Calculated properties

LDA run on CaTiO₃ in its perovskite form, (001) film clamped to the lattice of SrMoO3, space group Pmn21, pseudocubic axes a ≤ b (remark: the same calculation in PBEsol on the r2SCAN+rVV10 structure missed its lab check) finished: ε∞ along a = 5.46, high-frequency dielectric constant along b = 5.46, ε^∞_cc = 5.92